First-principles data

r²SCAN+rVV10 run on α-cristobalite SiO2(101) with 4.9 single silanols per nm², band of the bend of OH bonded to Si (mixed with the Si-O stretch of OH bonded to Si; motion of the slab's own bonds; the 3rd highest in wavenumber of 3 such; 2 modes per cell) at the reacting site before the step Hf-O-H* + ZrCl4 → Hf-O-ZrCl3* + HCl (earlier: HfCl4 binds at O-H and loses Cl as HCl, then H2O replaces the grafted group's Cl with OH, releasing HCl (three times)), 1.6 nm² cell (remark: such values missed their lab check in r2SCAN+rVV10) finished: harmonic wavenumber (intensity-weighted mean) = 886 cm-1